compound & space group & functional & computed a$_{V}$ (lowest direct gap) [eV] & bulk modulus under hydrostatic loading [GPa] \\
\hline
Ba2TaN3 & C2/c & r2SCAN & 0.82 & 65.3 \\